First-principles data

- pristine InP(110), O atom (bonded to C, and to In of the surface) of intact adsorbed acetic acid, adsorbed at an areal density of 0.68/nm²: r2SCAN ΔSCF on r2SCAN+rVV10 geometries (remark: not checked against measurements; less sure, as electrons probably drifted into a level that the hole pulls down) core-level O 1s binding-energy shift (relative to O bonded to C in gaseous AcOH) -0.59 eV, final-state (screening) part of the O 1s shift (relative to O bonded to C in gaseous AcOH) -2.20 eV
- a-InGaZnO4, O atom (neighbours Ga at 1.87 Å (which has 4 O), In at 2.16 Å (5 O), Zn at 2.26 Å (5 O), In at 2.34 Å (5 O); 2.39 Å from the defect) at an O vacancy (charge +2; the missing O was bonded to 3 In and 1 Zn; nearest metals Zn at 1.7 Å, In at 2.2 Å, In at 2.3 Å, Ga at 3.1 Å and Ga at 3.3 Å): LAK ΔSCF on r2SCAN geometries (remark: not checked against measurements; a learned potential made the glass; includes a lasting rearrangement of the glass; without the cell's charged background, about 0.2 eV higher per unit of positive charge) core-level O 1s binding-energy shift (relative to its element's mean in the defect-free film) 0.24 eV
- amorphous HfO2 on amorphous SiO2, O atom (bonded to 1 Si at 1.61 Å and 1 Ti at 1.88 Å with an angle of 140°; bonded to the added Ti; 0.2 Å into the amorphous SiO2 from the interface) at Ti on Hf's site (charge -1; spin moment 1 μB; at the interface) in a stack: r2SCAN ΔSCF on HSE06 geometries (remark: atoms' shifts narrowly missed their lab check; one small model of the interface; the mean of any spin-split line; includes a wider rearrangement of the stack) core-level O 1s binding-energy shift (relative to the same atom without the defect) -0.45 eV
- Al2O3 on GaN(0001), O atom (bonded to 3 Al at 1.71 to 1.93 Å; 3.0 Å from the defect's centre; 2.9 Å into the amorphous Al2O3 from the interface at the N face (000-1) of GaN) at interstitial H (charge -1; 5.0 Å into the amorphous Al2O3 from the interface at the N face (000-1) of GaN) in a stack: r2SCAN ΔSCF on HSE06 geometries (remark: atoms' shifts narrowly missed their lab check; one small model of the interface; the glass has partly ordered) core-level O 1s binding-energy shift (relative to the mean line inside the amorphous Al2O3 without the defect) -0.23 eV
- amorphous In-Ga-Zn oxide (In:Ga:Zn = 3:2:1), O atom (neighbours Zn at 1.94 Å (which has 4 O), In at 2.09 Å (5 O), In at 2.10 Å (5 O)), defect-free, quenched sample 2: HSE06 ΔSCF on r2SCAN geometries (remark: not checked against measurements; a learned potential made the glass) core-level O 1s binding-energy shift (relative to its element's mean in the defect-free film) -0.37 eV
- SiO2 on InGaZnO4 (both amorphous), O atom (bonded to 1 Si at 1.59 Å and 1 In at 2.00 Å with an angle of 144°; 2.6 Å from the defect's centre; 1.1 Å into the amorphous SiO2 from the interface) at an O vacancy (charge +2; 1.3 Å into the amorphous InGaZnO4 from the interface) in a stack: HSE06 ΔSCF (remark: atoms' shifts narrowly missed their lab check; one small model of the interface; includes a wider rearrangement of the stack; atoms move off their sites; not converged with the cell's size) core-level O 1s binding-energy shift (relative to the same atom without the defect) 0.94 eV
- bare Ir(111) surface, O atom (bonded to C, and to Ir of the surface; accepting an H bond from O) of intact adsorbed acetylacetone (enol), adsorbed at an areal density of 0.98/nm²: PBEsol ΔSCF on r2SCAN+rVV10 geometries (remark: not checked against measurements) core-level O 1s binding-energy shift (relative to O bonded to C in gaseous Hacac, after adding the adsorbate-free surface's work function) -1.11 eV
- bare Mo(110) surface, O atom (in C10H14CuO4; bonded to C, and to 2 Mo of the surface; O-C 1.32 Å, O-surface Mo 2.17 to 2.22 Å) of the adsorbed product of the step Cu(acac)2 → Cu(acac)* + acac*, adsorbed at an areal density of 0.89/nm²: RPBE ΔSCF on r2SCAN+rVV10 geometries (remark: not checked against measurements; the product may have lower forms) core-level O 1s binding-energy shift (relative to O bonded to 2 H in gaseous H2O, after adding the adsorbate-free surface's work function) -3.31 eV
- HfO2 on InGa3Zn2O8 (both amorphous), O atom (bonded to 2 Ga at 1.83 to 1.84 Å and 1 In at 2.25 Å; 2.9 Å from the defect's centre; 5.0 Å into the amorphous InGa3Zn2O8 from the interface) at an O vacancy (charge 0; 2.5 Å into the amorphous InGa3Zn2O8 from the interface) in a stack: HSE06 ΔSCF (remark: atoms' shifts narrowly missed their lab check; one small model of the interface) core-level O 1s binding-energy shift (relative to the mean line inside the amorphous InGa3Zn2O8 without the defect) 0.21 eV
- amorphous Al2O3 on amorphous InGaZn4O7, O atom (bonded to 1 H at 0.96 Å, 2 Zn at 1.97 to 2.08 Å and 1 In at 2.22 Å; bonded to the added H; 2.9 Å into the amorphous InGaZn4O7 from the interface) at Al on Zn's site with added H (charge +2; 2.2 Å into the amorphous InGaZn4O7 from the interface) in a stack: r2SCAN ΔSCF on HSE06 geometries (remark: atoms' shifts narrowly missed their lab check; one small model of the interface; includes a wider rearrangement of the stack) core-level O 1s binding-energy shift (relative to the same atom without the defect) 2.45 eV
- clean Ge(100)-p(2×2) surface with asymmetric dimers, O atom (bonded to 2 Ge of the surface) of reacted O2 (split into 2 × O (on Ge)), adsorbed at an areal density of 0.78/nm²: PBEsol ΔSCF on r2SCAN+rVV10 geometries (remark: not checked against measurements; other products may be lower) core-level O 1s binding-energy shift (relative to O bonded to 2 H in gaseous H2O) -5.24 eV
- HfO2/SiO2 bilayer on (001) silicon, O atom (bonded to 1 Si at 1.64 Å and 1 Hf at 1.96 Å with an angle of 128°; 2.0 Å into the amorphous SiO2 from the SiO2/HfO2 interface nearest the channel's upper face) in a stack: r2SCAN ΔSCF on HSE06 geometries (remark: atoms' shifts narrowly missed their lab check; one small model of the interface; a final state kept from drawing electrons into an empty level) core-level O 1s binding-energy shift (relative to the mean line inside the amorphous SiO2 on the channel's upper face) -0.70 eV
- OH-terminated α-cristobalite SiO2(101) bearing 4.9 single Si–OH groups per square nanometer, O atom (in C2H7O2Si; bonded to O and Si) of the adsorbed product of the step O-SiMe2(NMe2)* + H2O2 → O-SiMe2(OOH)* + HNMe2 (earlier: SiMe2(NMe2)2 binds at O-H and loses NMe2 as HNMe2), adsorbed at an areal density of 0.61/nm²: PBEsol ΔSCF on r2SCAN+rVV10 geometries (remark: not checked against measurements; the product may have lower forms; less sure, as electrons probably drifted into a level that the hole pulls down) core-level O 1s binding-energy shift (relative to O bonded to H and O in gaseous H2O2) -2.11 eV
- amorphous HfO2 on amorphous Al2O3, O atom (bonded to 1 Al at 1.83 Å and 2 Hf at 2.06 to 2.12 Å; 1.6 Å from the defect's centre; 1.3 Å into the amorphous HfO2 from the interface) at an O vacancy (charge +2; 1.7 Å into the amorphous HfO2 from the interface) in a stack: PBEsol ΔSCF on HSE06 geometries (remark: atoms' shifts narrowly missed their lab check; one small model of the interface; includes a wider rearrangement of the stack) core-level O 1s binding-energy shift (relative to the same atom without the defect) 0.31 eV, initial-state part of the O 1s shift (relative to the same atom without the defect) 0.34 eV, final-state (screening) part of the O 1s shift (relative to the same atom without the defect) -0.03 eV
- TiN(001)/m-HfO2(010)/TiN(001) stack with 7.5 extra O atoms per nm², O atom (bonded to 2 Ti at 1.76 to 2.13 Å and 1 Hf at 2.09 Å; 3.1 Å from the defect's centre; 2.0 Å into the monoclinic HfO2(010) from the electrode's outer plane) at Si on Hf's site (3.4 Å into the monoclinic HfO2(010) from the electrode's outer plane) in a stack: r2SCAN ΔSCF (remark: atoms' shifts narrowly missed their lab check; one small model of the interface) core-level O 1s binding-energy shift (relative to the same atom without the defect) 0.08 eV
- amorphous In-Ga-Zn oxide (In:Ga:Zn = 4:2:3), O atom (of a hydroxyl; neighbours In at 2.24 Å (which has 5 O), In at 2.26 Å (6 O), In at 2.32 Å (6 O); H at 0.984 Å; 0.98 Å from the defect) at interstitial H (charge -1; as a hydroxyl; nearest metals In at 2.3 Å, Zn at 2.5 Å, In at 2.6 Å, Zn at 2.8 Å and In at 2.9 Å): LAK ΔSCF on r2SCAN geometries (remark: a learned potential made the glass; metals trap two of the electrons, and in HSE06 such forms are almost never as stable as charge +1; includes a lasting rearrangement of the glass; without the cell's charged background, about 0.2 eV higher per unit of positive charge) core-level O 1s binding-energy shift (relative to its element's mean in the defect-free film) 1.29 eV
- amorphous In-Ga-Zn-O (In:Ga:Zn = 2:1:1), O atom (of those within 4 Å) whose 1s level changes most at interstitial H (charge -1): LAK ΔSCF on r2SCAN geometries (remark: not checked against measurements; a learned potential made the glass; without the cell's charged background, about 0.2 eV higher per unit of positive charge; some sites include a lasting rearrangement of the glass; most sites probably have a lower form) core-level O 1s binding-energy shift (relative to its element's mean in the defect-free film, mean over the 3 sites where it's bonded to 1 In, 1 Ga and 1 Zn) -0.30 eV
- SiO2/Si(001) interface, O atom (bonded to 2 Si at 1.62 to 1.64 Å with an angle of 118°; 2.7 Å from the defect's centre; 4.8 Å into the amorphous SiO2 from the interface) at an O vacancy (charge 0; 3.1 Å into the amorphous SiO2 from the interface) in a stack: HSE06 ΔSCF (remark: atoms' shifts narrowly missed their lab check; one small model of the interface) core-level O 1s binding-energy shift (relative to the mean line inside the amorphous SiO2 without the defect) -0.49 eV
- amorphous oxide of In and Ga in the atomic ratio 2:1, O atom (of a hydroxyl; neighbours In at 2.11 Å (which has 5 O), In at 2.25 Å (5 O), In at 2.31 Å (6 O); H at 0.989 Å; 0.99 Å from the defect) at interstitial H (charge +1; as a hydroxyl; nearest metals In at 2.5 Å, In at 2.6 Å, Ga at 2.6 Å, In at 2.6 Å and In at 2.7 Å): LAK ΔSCF on r2SCAN geometries (remark: a learned potential made the glass; without the cell's charged background, about 0.2 eV higher per unit of positive charge) core-level O 1s binding-energy shift (relative to its element's mean in the defect-free film) 2.02 eV
- Al2O3 on In3GaZn2O8 (both amorphous), O atom (bonded to 2 Al at 1.79 to 1.80 Å, 1 Zn at 2.02 Å and 1 In at 2.41 Å; 3.2 Å from the defect's centre; 0.7 Å into the amorphous In3GaZn2O8 from the interface) at an O vacancy with added NH (charge +3; spin moment 1 μB; 1.0 Å into the amorphous In3GaZn2O8 from the interface) in a stack: HSE06 ΔSCF (remark: atoms' shifts narrowly missed their lab check; one small model of the interface; the mean of any spin-split line; includes a wider rearrangement of the stack; atoms move off their sites) core-level O 1s binding-energy shift (relative to the same atom without the defect) 1.70 eV
- amorphous In-Ga-Zn-O (In:Ga:Zn = 1:4:1), hydroxyl's O at interstitial H (charge -1; with two electrons trapped on metals): LAK ΔSCF on r2SCAN geometries (remark: a learned potential made the glass; without the cell's charged background, about 0.2 eV higher per unit of positive charge; some sites may ionize in a larger cell; some sites include a lasting rearrangement of the glass; most sites are probably less stable than at charge +1) core-level O 1s binding-energy shift (relative to its element's mean in the defect-free film, mean over 8 sites) 1.06 eV, core-level O 1s binding-energy shift (relative to its element's mean in the defect-free film, lowest of 8 sites) 0.03 eV, core-level O 1s binding-energy shift (relative to its element's mean in the defect-free film, highest of 8 sites) 1.50 eV
- ZrO2 on Al2O3 (both amorphous), O atom (bonded to 2 Al at 1.69 to 1.73 Å with an angle of 153°; 5.3 Å into the amorphous Al2O3 from the interface) in a stack: r2SCAN ΔSCF on HSE06 geometries (remark: atoms' shifts narrowly missed their lab check; one small model of the interface; includes this model's interface dipole) core-level O 1s binding-energy shift (relative to the mean line inside the amorphous ZrO2) -0.07 eV
- cubic Y2O3 [Ia-3], vacancy of O, charge +2, atom: O with 4 Y at 2.17 to 2.50 Å, 2.9 Å from the defect: r2SCAN ΔSCF (remark: such values missed their lab check) core-level O 1s binding-energy shift (relative to the perfect crystal) 0.74 eV, initial-state part of the O 1s shift (relative to the perfect crystal) 0.85 eV, final-state (screening) part of the O 1s shift (relative to the perfect crystal) -0.11 eV
- β-phase Ga2O3(-201) with an amorphous Al2O3 overlayer, O atom (bonded to 3 Ga at 1.83 to 1.95 Å; 2.9 Å from the defect's centre; 3.5 Å into the β-Ga2O3 from the interface) at an O vacancy with added H (charge +1; 1.0 Å into the β-Ga2O3 from the interface) in a stack: r2SCAN ΔSCF on HSE06 geometries (remark: atoms' shifts narrowly missed their lab check; one small model of the interface; the glass has partly ordered) core-level O 1s binding-energy shift (relative to the same atom without the defect) 0.37 eV